First-principles data

r²SCAN+rVV10 gives RuRbHCl6 [P-1, triclinic] a first-neighbor distance r(H–Cl) of 1.56 Å, a first-neighbor distance r(Ru–Cl) of 2.30 Å and a first-neighbor distance r(Rb–Cl) of 3.42 Å. DFT-r2SCAN predicts that NiScAs2 [I4/mmm, tetragonal] has a first-neighbor distance r(Ni–As) of 2.39 Å, a shortest As–As bond length of 2.65 Å and a first-neighbor distance r(Sc–As) of 2.81 Å. DFT-r2SCAN gives Zr3GeC2 [P63/mmc] a first-neighbor distance r(Zr–C) of 2.28 Å and a first-neighbor distance r(Zr–Ge) of 2.89 Å. r²SCAN+rVV10 gives MgHg4S5 [I-4m2] a first-neighbor distance r(Mg–S) of 2.45 Å and a first-neighbor distance r(Hg–S) of 2.55 Å. DFT-r2SCAN predicts that Ca2IrAgN [P4/mmm] has a first-neighbor distance r(Ir–N) of 1.88 Å, a first-neighbor distance r(Ca–N) of 2.53 Å and a first-neighbor distance r(Ca–Ag) of 3.15 Å. DFT-r2SCAN gives Yb2Na4SiP4 [Cc, monoclinic] a first-neighbor distance r(Si–P) of 2.25 Å, a first-neighbor distance r(Na–P) of 2.78 Å and a first-neighbor distance r(Yb–P) of 2.85 Å. r²SCAN+rVV10 predicts that CeTl3Sb2Te6 [C2/m, monoclinic] has a first-neighbor distance r(Sb–Te) of 3.07 Å, a first-neighbor distance r(Ce–Te) of 3.18 Å and a first-neighbor distance r(Tl–Te) of 3.37 Å. DFT-r2SCAN predicts that Mn2NdGe2 [I4/mmm, tetragonal] has a first-neighbor distance r(Mn–Ge) of 2.54 Å and a first-neighbor distance r(Nd–Ge) of 3.22 Å. r²SCAN+rVV10 gives Hf2Cs3P5S18 [Cc, monoclinic] a first-neighbor distance r(P–S) of 1.96 Å, a first-neighbor distance r(Hf–S) of 2.55 Å and a first-neighbor distance r(Cs–S) of 3.50 Å. r²SCAN+rVV10 predicts that PaSr2Li3Se6 [C2/m, monoclinic] has a first-neighbor distance r(Li–Se) of 2.66 Å, a first-neighbor distance r(Pa–Se) of 2.78 Å and a first-neighbor distance r(Sr–Se) of 3.05 Å. DFT-r2SCAN gives CoMnHf2 [Fm-3m, cubic] a first-neighbor distance r(Hf–Co) of 2.72 Å and a first-neighbor distance r(Hf–Mn) of 2.72 Å. r²SCAN+rVV10 gives BiPb2NaBr8 [P2/m, monoclinic] a first-neighbor distance r(Bi–Br) of 2.87 Å, a first-neighbor distance r(Pb–Br) of 2.93 Å and a first-neighbor distance r(Na–Br) of 2.95 Å. DFT-r2SCAN gives Y2TiPt2In3 [Amm2] a first-neighbor distance r(Ti–Pt) of 2.69 Å, a first-neighbor distance r(Pt–In) of 2.86 Å and a first-neighbor distance r(Y–Pt) of 2.94 Å. DFT-r2SCAN gives Mo3V3Si2 [R32, rhombohedral] a first-neighbor distance r(V–Mo) of 2.39 Å and a first-neighbor distance r(V–Si) of 2.63 Å. DFT-r2SCAN gives AlInZnS4 [I-4, tetragonal] a first-neighbor distance r(Al–S) of 2.26 Å, a first-neighbor distance r(Zn–S) of 2.34 Å and a first-neighbor distance r(In–S) of 2.48 Å. r²SCAN+rVV10 predicts that KBaAsS3 [P21/c] has a first-neighbor distance r(As–S) of 2.24 Å, a first-neighbor distance r(Ba–S) of 3.14 Å and a first-neighbor distance r(K–S) of 3.16 Å. DFT-r2SCAN predicts that PdNb2Se5 [C2/m, monoclinic] has a first-neighbor distance r(Pd–Se) of 2.45 Å and a first-neighbor distance r(Nb–Se) of 2.58 Å. DFT-r2SCAN gives Ga2AgCa [Pnma, orthorhombic] a shortest Ga–Ga bond length of 2.63 Å, a first-neighbor distance r(Ag–Ga) of 2.73 Å and a first-neighbor distance r(Ca–Ga) of 3.03 Å. DFT-r2SCAN predicts that EuGeRuO6 [P312, trigonal] has a first-neighbor distance r(Ge–O) of 1.89 Å, a first-neighbor distance r(Ru–O) of 1.94 Å and a first-neighbor distance r(Eu–O) of 2.36 Å. DFT-r2SCAN predicts that WSc6Te2 [P-62m, hexagonal] has a first-neighbor distance r(Sc–W) of 2.71 Å and a first-neighbor distance r(Sc–Te) of 3.01 Å. r²SCAN+rVV10 predicts that C5H11NO2S [P2_1, monoclinic] has a first-neighbor distance r(H–N) of 1.03 Å, a first-neighbor distance r(C–H) of 1.09 Å, a first-neighbor distance r(C–O) of 1.25 Å and a first-neighbor distance r(C–S) of 1.80 Å. r²SCAN+rVV10 predicts that C7H19Cl2CuN3 [P-1, triclinic] has a first-neighbor distance r(N–H) of 1.02 Å, a first-neighbor distance r(H–C) of 1.09 Å, a first-neighbor distance r(N–C) of 1.47 Å, a first-neighbor distance r(N–Cu) of 1.98 Å and a first-neighbor distance r(H–Cl) of 2.29 Å. DFT-r2SCAN predicts that ZrInMnS3 [Cmcm, orthorhombic] has a first-neighbor distance r(Mn–S) of 2.34 Å, a first-neighbor distance r(Zr–S) of 2.61 Å and a first-neighbor distance r(In–S) of 3.09 Å. DFT-r2SCAN gives Pd8Sc2P [Immm, orthorhombic] a first-neighbor distance r(Pd–P) of 2.27 Å and a first-neighbor distance r(Sc–Pd) of 2.76 Å. r²SCAN+rVV10 predicts that AgSb2TeSe3 [R-3m, rhombohedral] has a first-neighbor distance r(Ag–Se) of 2.56 Å, a first-neighbor distance r(Ag–Te) of 2.80 Å and a first-neighbor distance r(Sb–Se) of 2.82 Å. r²SCAN+rVV10 gives Ba3Na3Sb2As [P-62m, hexagonal] a first-neighbor distance r(Na–As) of 3.17 Å, a first-neighbor distance r(Na–Sb) of 3.28 Å and a first-neighbor distance r(Ba–As) of 3.36 Å. DFT-r2SCAN gives CuTh2C2 [I4/mmm, tetragonal] a first-neighbor distance r(Cu–C) of 1.95 Å and a first-neighbor distance r(Th–C) of 2.40 Å. r²SCAN+rVV10 gives C13H14N2O3S [P-1, triclinic] a first-neighbor distance r(C–S) of 1.69 Å. DFT-r2SCAN gives SnAu4Ag4 [I4/mmm, tetragonal] a shortest Au–Au bond length of 2.87 Å, a shortest Ag–Ag bond length of 2.88 Å and a first-neighbor distance r(Au–Sn) of 2.95 Å. r²SCAN+rVV10 predicts that C15H16Br2Cl2O4V [P2/c, monoclinic] has a first-neighbor distance r(H–C) of 1.08 Å, a first-neighbor distance r(C–O) of 1.21 Å, a shortest C–C bond length of 1.40 Å, a first-neighbor distance r(C–Cl) of 1.78 Å, a first-neighbor distance r(V–C) of 2.29 Å and a first-neighbor distance r(V–Br) of 2.54 Å. DFT-r2SCAN gives Pt5NiV4 [P4/mmm, tetragonal] a first-neighbor distance r(Ni–Pt) of 2.66 Å, a first-neighbor distance r(V–Pt) of 2.67 Å, a shortest Pt–Pt bond length of 2.70 Å and a shortest V–V bond length of 2.70 Å. DFT-r2SCAN gives La2Li2Ge3 [Cmcm, orthorhombic] a shortest Ge–Ge bond length of 2.50 Å, a first-neighbor distance r(Li–Ge) of 2.63 Å, a first-neighbor distance r(Li–La) of 3.15 Å and a first-neighbor distance r(La–Ge) of 3.19 Å.